HfVSe4 (space group P21/m), sheet, 1 layer by HSE06+D3(BJ) (remark: doubtful: it includes the strain energy of another functional's geometry) → formation energy -1.0 eV/atom